DFT results

## ordered TiSe$_{1.5}$Te$_{0.5}$ (P-6m2)
r2SCAN+D3(BJ) results
DOS within ~0.4 eV of E$_{F}$: 0.544 states/eV per atom

## Fe$_{2}$Mn$_{2}$Ni$_{5}$Pt$_{4}$ (Cm)
r²SCAN results
DOS within ~0.4 eV of E$_{F}$: 0.579 states/eV per atom
electron spin polarization in an energy window around E$_{F}$: -42.95 %
maximum site-projected spin moment: 3.818 μB

## Ag$_{2}$CrFSe$_{2}$ (Pmmn), no spin
WC results
DOS within ~0.4 eV of E$_{F}$: 0.809 states/eV per atom

## ordered VS$_{0.5}$Se$_{1.5}$ (Pmm2)
SOGGA results
DOS within ~0.4 eV of E$_{F}$: 0.468 states/eV per atom
electron spin polarization in an energy window around E$_{F}$: -19.30 %
maximum site-projected spin moment: 0.896 μB